Formula; Case; Theory; Remark; Defect transition level (+2/0) above EV of Si₀.₂₅Ge₀.₇₅ [eV]
regular Si-Si bond with added 2 H near the interface of SiO2 on relaxed Si0.25Ge0.75(001); 0.7 Å deep in Si₀.₂₅Ge₀.₇₅, measured from interface 2; r2SCAN; "one site in one model; one charge is only metastable; the passivant doesn't stay bonded at the defect; the same calculation in HSE06 missed its lab check"; -1.64